WZrNb [Imma, #74]; PBEsol; bulk resistivity at room temperature: 37.6 micro-ohm cm
TiMoGe4 [Cmmm]; r2SCAN; bulk resistivity at room temperature: 18.9 micro-ohm cm
GaNiPd [P4/nmm, #129]; r2SCAN; bulk resistivity at room temperature: 10.2 micro-ohm cm
ZrV2C [Cmcm]; r2SCAN; bulk resistivity at room temperature: 43.5 micro-ohm cm
AgCdScY [P4mm, #99]; r2SCAN (remark: doubtful); bulk resistivity at room temperature: 37.9 micro-ohm cm
AuMoZrHf [P4mm, #99]; r2SCAN; bulk resistivity at room temperature: 25.8 micro-ohm cm
CuRhMo2 [Pmmm, #47]; PBEsol; bulk resistivity at room temperature: 13.5 micro-ohm cm
Ta2ZrC3 [P4/nmm]; PBEsol; bulk resistivity at room temperature: 23.1 micro-ohm cm
PtRu5 [P-62m, #189]; r2SCAN; bulk resistivity at room temperature: 17.1 micro-ohm cm
IrTaGe [P-62m, #189], in the unit cell of TaNiGe; PBEsol (remark: doubtful); bulk resistivity at room temperature: 236.8 micro-ohm cm
Cu2RhMg [I-4m2, #119]; PBEsol; bulk resistivity at room temperature: 8.0 micro-ohm cm
In2Cu2AuPdZr2 [P-4m2, #115]; PBEsol; bulk resistivity at room temperature: 20.8 micro-ohm cm